DFT results

According to DFT (LDA), O-deficient antipolar orthorhombic (Pbca) ZrO₂ with 1.56% of the O sites vacant, uncompensated (clamped to the polar phase's (111) plane at +2% biaxial strain, in its own lowest orientation, Zr32O63 cell) (remark: not checked against measurements) has a shortest edge of the pseudocubic cell of 5.042 Å, a middle edge of the pseudocubic cell of 5.057 Å and a longest edge of the pseudocubic cell of 5.253 Å.
At the DFT-HSE06 level, strontium and niobium co-doped tetragonal-phase ZrO₂ (P42/nmc), at 3.12% and 6.25% of cation sites, respectively (stress-free, one quasi-random Zr29Nb2SrO64 cell) (remark: not checked against measurements; the tetragonal cell is distorted, and is tetragonal only on average) shows a shortest edge of the pseudocubic cell of 5.087 Å, a middle edge of the pseudocubic cell of 5.098 Å and a longest edge of the pseudocubic cell of 5.223 Å.
At the DFT-r2SCAN level, Sc:HfO₂ in the antipolar Pbca phase, 6.25 cation% Sc, with compensating V_O on 1.56% of O sites (clamped to the polar phase's (111) plane at +3% biaxial strain, in its own lowest orientation, one quasi-random Hf30Sc2O63 cell) (remark: not checked against measurements) shows a shortest edge of the pseudocubic cell of 5.088 Å, a middle edge of the pseudocubic cell of 5.122 Å and a longest edge of the pseudocubic cell of 5.303 Å.
At the DFT (LDA) level, ZrO₂ in the tetragonal P42/nmc phase with S at an anion-site fraction of 1.56% (stress-free, Zr32O63S cell) (remark: not checked against measurements) shows a shortest edge of the pseudocubic cell of 5.058 Å, a middle edge of the pseudocubic cell of 5.064 Å and a longest edge of the pseudocubic cell of 5.154 Å.
At the r2SCAN+rVV10 level, monoclinic (P21/c) Hf0.5Zr0.5O2 with Sn on 6.25% of the cation sites (clamped to the polar phase's (111) plane at -2% biaxial strain, in its own lowest orientation, one quasi-random Hf15Zr15Sn2O64 cell) (remark: not checked against measurements; the monoclinic phase is strongly distorted) shows a shortest edge of the pseudocubic cell of 5.038 Å, a middle edge of the pseudocubic cell of 5.155 Å and a longest edge of the pseudocubic cell of 5.354 Å.
According to DFT (LDA), m-ZrO₂ (space group P21/c) with substitutional Sc at 3.12% of cation sites and H at 1.56% of anion sites (stress-free, one quasi-random Zr31ScO63H cell) (remark: not checked against measurements) has a shortest edge of the pseudocubic cell of 5.088 Å, a middle edge of the pseudocubic cell of 5.173 Å and a longest edge of the pseudocubic cell of 5.243 Å.
At the DFT-r2SCAN level, La:ZrO₂ in the antipolar Pbca phase, 6.25 cation% La, with compensating V_O on 1.56% of O sites (clamped to the polar phase's (111) plane at -3% biaxial strain, in its own lowest orientation, one quasi-random Zr30La2O63 cell) (remark: not checked against measurements) shows a shortest edge of the pseudocubic cell of 5.022 Å, a middle edge of the pseudocubic cell of 5.085 Å and a longest edge of the pseudocubic cell of 5.246 Å.
According to DFT-PBEsol, Er-doped polar orthorhombic Hf₀.₅Zr₀.₅O₂ (Pca2₁) with Er on 6.25% of cation sites and charge-compensating vacancies on 1.56% of O sites (clamped to the polar phase's (001) plane at 0% biaxial strain, in its own lowest orientation, one quasi-random Hf15Zr15Er2O63 cell) (remark: not checked against measurements) has a shortest edge of the pseudocubic cell of 5.049 Å, a middle edge of the pseudocubic cell of 5.083 Å and a longest edge of the pseudocubic cell of 5.252 Å.
At the r2SCAN+rVV10 level, tetragonal (P42/nmc) ZrO2 with Ga on 12.5% of the cation sites and compensating vacancies on 3.12% of the O sites (clamped to the polar phase's (111) plane at 0% biaxial strain, in its own lowest orientation, one quasi-random Zr28Ga4O62 cell) (remark: not checked against measurements; the tetragonal cell is distorted, and is tetragonal only on average) shows a shortest edge of the pseudocubic cell of 5.069 Å, a middle edge of the pseudocubic cell of 5.098 Å and a longest edge of the pseudocubic cell of 5.189 Å.
At the DFT-r2SCAN level, Tm-doped monoclinic Hf₀.₅Zr₀.₅O₂ (P21/c) with Tm on 6.25% of cation sites and charge-compensating vacancies on 1.56% of O sites (stress-free, one quasi-random Hf15Zr15Tm2O63 cell) (remark: not checked against measurements) shows a shortest edge of the pseudocubic cell of 5.163 Å, a middle edge of the pseudocubic cell of 5.208 Å and a longest edge of the pseudocubic cell of 5.332 Å.
According to DFT (LDA), magnesium and tungsten co-doped tetragonal-phase HfO₂ (P42/nmc), at 6.25% and 6.25% of cation sites, respectively (stress-free, one quasi-random Hf28Mg2W2O64 cell) (remark: not checked against measurements; the tetragonal cell is distorted, and is tetragonal only on average) has a shortest edge of the pseudocubic cell of 4.999 Å, a middle edge of the pseudocubic cell of 5.008 Å and a longest edge of the pseudocubic cell of 5.134 Å.
At the DFT (LDA) level, HfO₂ + 12.5 at.% Ce (cation basis), orthorhombic Pbca, antipolar (clamped to the polar phase's (111) plane at 0% biaxial strain, in its own lowest orientation, one quasi-random Hf28Ce4O64 cell) (remark: not checked against measurements) shows a shortest edge of the pseudocubic cell of 5.025 Å, a middle edge of the pseudocubic cell of 5.063 Å and a longest edge of the pseudocubic cell of 5.211 Å.